LaYCo2 in Pmc21, No. 26 was studied in r2SCAN, where its shear modulus equals 20.3 GPa, its Young's modulus equals 53.2 GPa, its Poisson ratio equals 0.31, its density equals 6.22 g/cm³, its hydrostatic bulk modulus equals 40.1 GPa and its universal anisotropy index equals 1.7.
Within r2SCAN, Sc4GeC2Sb in P-6m2, No. 187 is found to have a bulk modulus of 108 GPa.
Sc5HfCo6 in Cmmm, No. 65 was studied in r2SCAN, where its states at Fermi level with spin-orbit coupling equals 0.35 per eV per atom and its cohesive energy with spin-orbit coupling equals 4.82 eV/atom.
Within r2SCAN+U, CsRb5ZnFeO5 in Cm, No. 8 is found to have a largest spin moment within a sphere of 3.23 μB.